First-principles data

Q: What does WC give for tetragonal Ga₂Te₃ (I4₁md, no. 109) (remark: doubtful: it includes the strain energy of another functional's geometry)?
A: The enthalpy of formation is -0.24 eV/atom.
Experiment gives Ga2Te3 (F-43m) a formation enthalpy of -193 kJ/mol (298 K, calorimetry).

Q: What does hybrid DFT (HSE06) give for rhombohedral CdBi₂PbO₆ (R3, no. 146)?
A: The enthalpy of formation is -0.98 eV/atom.

Q: What does PET-OMAD-S (machine-learned potential) give for trigonal W₃TiV₂C₆ (P3m1, no. 156)?
A: The enthalpy of formation is -0.25 eV/atom.

Q: What does DFT (r2SCAN) give for ZrNbP2 (R3m)?
A: The enthalpy of formation is -1.20 eV/atom.

Task: estimate the TM result for monoclinic InGaPSb (P2₁/m, no. 11) (remark: doubtful: it includes the strain energy of another functional's geometry).
Answer: enthalpy of formation 0.00 eV/atom

Task: estimate the MACE-MPA-0 (machine-learned potential) result for tetragonal TaW₂Nb₂ (I4/mmm, no. 139).
Answer: enthalpy of formation -0.08 eV/atom

Task: estimate the DFT (r2SCAN) result for tetragonal Zr₂CuSb₃ (P4̄m2, no. 115).
Answer: enthalpy of formation -0.53 eV/atom

Q: What does PET-OMat-S+D3(BJ) (machine-learned potential) give for tetragonal BeHgSn₂As₄ (I4̄, no. 82)?
A: The enthalpy of formation is -0.03 eV/atom.

Task: estimate the DFT (PBEsol) result for rhombohedral Cs₂Na₂HgAs₂ (R3̄m, no. 166).
Answer: enthalpy of formation -0.36 eV/atom

Task: estimate the DFT (PBEsol) result for rhombohedral Zr₂Pt₂GePb (R3m, no. 160).
Answer: enthalpy of formation -0.87 eV/atom

Q: What does MACE-MPA-0 (machine-learned potential) give for Mg4ZnCdS6 (C2/m)?
A: The enthalpy of formation is -1.10 eV/atom.

Q: What does PET-MAD-S 1.6 (machine-learned potential) give for Y2Te3 (R-3c)?
A: The enthalpy of formation is -1.68 eV/atom.